| crystal | symmetry | method | remark | energy of mixing from Ni3CuAl2 and Ni3AgAl2 in the P4/mmm structure [meV/atom] |
|---|---|---|---|---|
| AgAl4CuNi6 | #139 | LAK | doubtful: it includes the strain energy of another functional's geometry | 22.84 |